Calculated properties

We ran DFT (r2SCAN) on diffusion of the Al vacancy along the (101)[010] symmetric tilt grain boundary in θ-CuAl2 (remark: not checked against measurements; a lower structure of the clean boundary exists) and found that its defect segregation energy with respect to bulk CuAl$_2$ (negative = bound) is -0.50 eV.

We ran rev-vdW-DF2 on diffusion of the Al self-interstitial along the coincidence interface of Al-terminated θ-CuAl2(001) with two sheets of graphene (3:20 coincidence cell, 15° rotation, graphene strained 3.5% and -0.4%) (remark: the same calculation in r2SCAN missed its lab check; an idealized interface; the defect's lowest form includes an antisite, and might come apart) and found that its defect segregation energy with respect to bulk CuAl$_2$ (negative = bound) is -0.41 eV.

When diffusion of the Al vacancy along the coincidence interface of Al-terminated θ-CuAl2(001) with TiN(001) (commensurate 1:4 interface supercell, rotated 0°, TiN strained 0.3%/0.3%) is calculated with DFT (PBEsol) (remark: the same calculation in r2SCAN missed its lab check; an idealized interface), the defect segregation energy with respect to bulk CuAl$_2$ (negative = bound) is -0.26 eV.